Simulation summary

At the SevenNet-l3i5+D3(BJ) (machine-learned potential) level, YAlN₂ (P6̄m2) shows a c44 of 94.11 GPa and a Poisson's ratio (Hill) of 0.362.